{"compound": "VCo4Be3", "space_group": "P4/mmm", "method": "r2SCAN+DMFT at 600 K with a fixed double counting, paramagnetic, with an assumed rate for phonons", "remark": "with mostly assumed scattering", "resistivity at 600 K by DMFT [μΩ cm]": 47.3, "paramagnet's Seebeck coefficient at 600 K by DMFT [μV/K]": 6}
{"compound": "tau-boride B₆Co₂₁Hf₂", "method": "r2SCAN+DMFT at 600 K with a fixed double counting, paramagnetic, with an assumed rate for phonons", "resistivity at 600 K by DMFT [μΩ cm]": 86, "paramagnet's Seebeck coefficient at 600 K by DMFT [μV/K]": 1}
{"compound": "Co₉Hf₂Th", "space_group": "R3̄m", "method": "r2SCAN+DMFT at 600 K with a fixed double counting, paramagnetic, with an assumed rate for phonons", "remark": "with mostly assumed scattering", "resistivity at 600 K by DMFT [μΩ cm]": 79}
{"compound": "SmMn6Sn4Ge2", "space_group": "P6/mmm", "method": "r2SCAN+DMFT at 600 K with a fixed double counting, paramagnetic, with an assumed rate for phonons", "resistivity at 600 K by DMFT [μΩ cm]": 230, "Seebeck coefficient at 600 K by DMFT [μV/K]": -5}
{"compound": "Fe₇Mn₆", "space_group": "R3̄m", "method": "r2SCAN+DMFT at 600 K with a fixed double counting, paramagnetic, with an assumed rate for phonons", "resistivity at 600 K by DMFT [μΩ cm]": 112, "paramagnet's Seebeck coefficient at 600 K by DMFT [μV/K]": -6}